First-principles data

When Mn4SiO7 [P63, no. 173] (at a temperature of 600 K) is calculated with r²SCAN+U, the third-order force as a percentage of the second-order force for classical thermal displacements is 22, the percent 4-phonon contribution to τ⁻¹ of heat-carrying phonons is 13 and the coherence contribution to lattice thermal conductivity in percent is 29.
We ran r²SCAN on Cs2CaH4 [I4/mmm, no. 139] and found that its vibrational free energy F_vib at T = 50 K is 78 meV/atom, its vibrational free energy F_vib at T = 100 K is 74 meV/atom, its vibrational free energy F_vib at T = 200 K is 58 meV/atom, its vibrational free energy F_vib at T = 298 K is 35 meV/atom, its vibrational free energy F_vib at T = 600 K is -67 meV/atom and its vibrational free energy F_vib at T = 1000 K is -256 meV/atom.
When Ni2ZrSnO6 [R3] (at 600 K) is calculated with r²SCAN+U, the Λ_median of heat-carrying phonons is 37 nm, the median group speed of heat-conducting phonon modes is 3.4 km s⁻¹ and the median relaxation time τ of the heat carriers is 8.0 ps.
When Na2ZrSe3 [C2/m, no. 12] is calculated with r²SCAN, the root-mean-square displacement of sodium atoms along a at 298 K is 0.148 angstrom, the RMS atomic displacement (Na, b axis, 298 K) is 0.142 angstrom, the u_rms,∥c(Na, 298 K) is 0.144 angstrom, the root-mean-square displacement of zirconium atoms along a at 298 K is 0.102 angstrom, the RMS atomic displacement (Zr, b axis, 298 K) is 0.099 angstrom and the u_rms,∥c(Zr, 298 K) is 0.111 angstrom.
When BiSb3Te6 [P21/m] is calculated with r²SCAN+rVV10 and r²SCAN, the vibrational frequency with the highest IR intensity is 75 cm⁻¹, the intensity of the strongest IR band is 1450 km/mol, the ΣI_IR is 4221 km/mol and the maximum polar-mode LO frequency ω_LO is 173 cm⁻¹.
When electrons in Ba3NF3 [P21/m] is calculated with r²SCAN+SOC, the maximum S²σ/τ at room temperature is 6.5 ×10¹⁰ W/(m K² s), the maximum S²σ/τ at 600 K is 15 ×10¹⁰ W/(m K² s) and the maximum S²σ/τ at 900 K is 26 ×10¹⁰ W/(m K² s).
We ran r²SCAN+rVV10 on ordered BaTe0.5Se0.5 [R-3m, no. 166] (at a temperature of 300 K) and found that its Λ_median of heat-carrying phonons is 30 nm, its median group speed of heat-conducting phonon modes is 1.6 km s⁻¹ and its median relaxation time τ of the heat carriers is 16 ps.
When alpha-FeSO4 [Cmcm] is calculated with r²SCAN+U, the heat capacity per unit mass at constant volume and 298 K is 0.643 J/(g K).
When CoAlO3 [R-3, no. 148] (at a temperature of 300 K) is calculated with r²SCAN+U, the cutoff frequency for 50% of the phonon heat transport is 138 cm⁻¹ and the cutoff frequency for 90% of the phonon heat transport is 308 cm⁻¹.
When Ca4As2Te [Fd-3m, no. 227] (at a temperature of 300 K) is calculated with r²SCAN+rVV10, the third-order force as a percentage of the second-order force for classical thermal displacements is 21, the percent 4-phonon contribution to τ⁻¹ of heat-carrying phonons is 5 and the coherence contribution to lattice thermal conductivity in percent is 7.
We ran HSE06+SOC on holes in KNa2AuO2 [Pnnm] (remark: The holes are so heavy that they may hop rather than move in bands, which the calculation assumes) and found that its thermopower at room temperature for a doping level of 1e+18 cm⁻³ is 785 μV K⁻¹, its thermopower at room temperature for a doping level of 1e+19 cm⁻³ is 587 μV K⁻¹, its thermopower at room temperature for a doping level of 1e+20 cm⁻³ is 388 μV K⁻¹ and its thermopower at room temperature for a doping level of 1e+21 cm⁻³ is 192 μV K⁻¹.
We ran r²SCAN+rVV10 on Nb2NiSe2S4 [C2/m] (at 300 K) and found that its median speed of heat-carrying phonons along the highest-κ direction is 2.9 km s⁻¹ and its median lifetime of phonons carrying heat along the best-conducting direction is 20 ps.
We ran r²SCAN+U on FeSn(PO4)2 [P21/m, no. 11] and found that its dω/dP of the highest-frequency phonon is 3.8 cm-1/GPa, its Grüneisen parameter of the highest-frequency mode is 0.15, its γ_min for phonon modes with ω ≥ 50 cm-1 is 0.0 and its bulk modulus (K) is 48 GPa.
We ran r²SCAN on Ca2ZnN2 [I4/mmm] (at 300 K) and found that its 50% quantile of the κ_L-weighted phonon frequency distribution for a 100 nm grain size is 130 cm⁻¹ and its 90% quantile of the κ_L-weighted phonon frequency distribution for a 100 nm grain size is 280 cm⁻¹.
We ran r²SCAN on SrMg2F6 [P-31m] and found that its u_rms,∥c(Sr, 298 K) is 0.080 angstrom, its rms thermal displacement of Sr atoms normal to the c axis at 298 K is 0.100 angstrom, its u_rms,∥c(Mg, 298 K) is 0.101 angstrom, its rms thermal displacement of Mg atoms normal to the c axis at 298 K is 0.086 angstrom, its u_rms,∥c(F, 298 K) is 0.121 angstrom and its rms thermal displacement of F atoms normal to the c axis at 298 K is 0.113 angstrom.
We ran r²SCAN+rVV10 on CsAuS3 [C2/c] (at 300 K) and found that its third-order force as a percentage of the second-order force for classical thermal displacements is 22, its percent 4-phonon contribution to τ⁻¹ of heat-carrying phonons is 16 and its coherence contribution to lattice thermal conductivity in percent is 14.